DFT results

Formula, System, Functional, Remark, Shortest distance from the molecule's Cl to the surface's H [Å], Shortest distance from the molecule's Mo to the surface's O [Å], Height of the precursor's Mo above the undisturbed layer's top heavy atom [Å], Net Bader charge of the adsorbed molecule [e]
amorphous Al₂O₃ film surface with an areal OH density of 7.2/nm², "MoCl5 adsorbed on a full inhibitor layer of 2,2,6,6-tetramethyl-3,5-heptanedione (enol) (bound by Hthd + OH* → C11H19O2* + H2O; 1.8 per nm²), less one molecule per cell,, surface cell area 1.11 nm²", r2SCAN+rVV10, "energies may be too low, as the slab itself rearranged; one patch of a glass that a learned potential made; the slab has a lower form", 2.23, 2.04, -2.0, -0.24